Calculated properties

4H-SiC (P6_3mc, hexagonal), pair made of scandium replacing silicon and a carbon interstitial, 4H polytype, charge -2, spin 1/2, on the quasi-cubic site of Si, about Cs symmetry, nucleus: Si with 5 C at 1.86 to 1.94 Å, 1.86 Å from the atom with the most spin
functional: r2SCAN on HSE06 geometries
remark: the isotropic part lacks core polarization
A_iso(²⁹Si): 35.0 MHz
anisotropic part b of the silicon-29 hyperfine interaction (where A∥ = a + 2b): -1.48 MHz

diamond cubic Si (Fd-3m, cubic), pair made of substitutional antimony and substitutional selenium, charge 0, spin 1/2, about C3v symmetry, nucleus: Si with 4 Si at 2.36 Å, 5.8 Å from the atom with the most spin, mean of 6 alike
functional: DD-PBE0 on HSE06 geometries
remark: probably depends on the cell's size; the isotropic part lacks core polarization
A_iso(²⁹Si): -20.2 MHz
anisotropic part b of the silicon-29 hyperfine interaction (where A∥ = a + 2b): -0.41 MHz